* orthorhombic Co5 Hf6 Mn1 in No. 65: r2SCAN formation energy -0.34 eV/atom
* tetragonal As4 Ca2 Ir3 Ni1 in No. 115: r2SCAN states at the Fermi level per eV per atom of its element (Ca 3d) 0.25, states at the Fermi level per eV per atom of its element (Ni 3d) 0.72, states at the Fermi level per eV per atom of its element (Ir 5d) 0.48, states at the Fermi level per eV per atom of its element (As 4s) 0.026, states at the Fermi level per eV per atom of its element (As 4p) 0.30
* tetragonal ordered Hf0.5Zr0.5C in No. 123: r2SCAN absorption of a small sphere in water (400 to 700 nm) 16 μm²/μm³, absorption of a small sphere in water (700 to 1350 nm) 6.6 μm²/μm³
* rhombohedral Cr1 O6 Sc2 V1 in No. 146: r²SCAN+U electrons per atom (filled shells, O 2p) 5.0, band centre from the valence band top (filled shells, O 2p) -3.99 eV
* tetragonal Ge1 In3 Pt4 Sr2 in No. 115: r2SCAN volume 22.6 Å³/atom
* orthorhombic Fe1 Mn3 in No. 63: r2SCAN reflectance (450 nm) 56 %, reflectance (550 nm) 56 %, reflectance (633 nm) 57 %, reflectance (650 nm) 57 %
* hexagonal MnNiGe in P63/mmc: r2SCAN electrons per atom (filled shells, Mn 3d) 5.6, band centre from the Fermi level (filled shells, Mn 3d) -3.24 eV, electrons per atom (filled shells, Ni 3d) 8.9, band centre from the Fermi level (filled shells, Ni 3d) -2.38 eV, electrons per atom (filled shells, Ge 4s) 1.5, band centre from the Fermi level (filled shells, Ge 4s) -9.91 eV
* tetragonal Bi1 Pd2 Y5 in No. 140: r2SCAN mean Bader basin volume (Y) 19.3 Å³, mean Bader basin volume (Pd) 33.3 Å³, mean Bader basin volume (Bi) 44.8 Å³